First-principles data

LaNiSb(210) surface (F-43m), nonmagnetic calculation; DFT (r2SCAN); specific surface energy 1.0 J/m^2